DFT results

formula, symmetry, functional, result
Si7C7H9, "Cm, no. 8", DD-r2SCANH, energy by which the lowest direct gap exceeds the band gap with the DD-r2SCANH functional 0.00 eV
Dy4O5S, P-3m1, r2SCAN meta-GGA, bulk modulus B0 145 GPa